LDA run on beryllium zinc sulfide BeZnS2 (No. 156) finished: hole mass (harmonic mean over directions) = 0.537 m_e
GGA-PBEsol run on ordered CuBr0.75Cl0.25 (No. 215) finished: hole mass (harmonic mean over directions) = 0.439 m_e, shear modulus (Hill average) = 11.61 GPa, Young's modulus (Hill average) = 32.59 GPa, highest zone-centre vibration of the computed cell = 225.9 cm⁻¹, energy of mixing from CuBr and CuCl in the F-43m structure = 3.003 meV/atom, Poisson's ratio (Hill average) = 0.403
RPBE run on 2H-SiC (P63mc), +1.5% shear strain between [0001] and [11-20] finished: hole mass (harmonic mean over directions) = 0.668 m_e, energy relative to the unstrained cell = 1.129 meV/atom, shear stress = 2.259 GPa; vs expt.: unstrained SiC (phase not stated): hole mass 1 m_e (mean value)
vdW-DF2 run on α-boron, (0001) biaxial strain, ε = -1% finished: hole mass (harmonic mean over directions) = 0.291 m_e; vs expt.: unstrained B (β-rhombohedral, R-3m): hole mass 1.8 m_e
AM05+SOC run on AlB3N4 (P-43m) finished: hole mass (harmonic mean over directions) = 0.658 m_e
GGA-PBEsol run on cubic indium(III) phosphide (No. 216), -2.25% axial strain along [001] at fixed cross-section finished: hole mass (harmonic mean over directions) = 0.120 m_e, energy relative to the unstrained cell = 3.905 meV/atom, uniaxial stress, positive in tension = -2.177 GPa; vs expt.: unstrained InP (F-43m): hole mass 0.64 m_e (density-of-states)
vdW-DF2 run on thallium cadmium chloride Tl2CdCl4 (No. 139) (remark: doubtful) finished: hole mass (harmonic mean over directions) = 0.814 m_e
GGA-PBE run on ordered Ge0.5Si0.5C (No. 160) finished: hole mass (harmonic mean over directions) = 0.384 m_e